BaLa2Ir (space group R3m, #160)
functional: DFT-r2SCAN
E_form: -0.5 eV atom⁻¹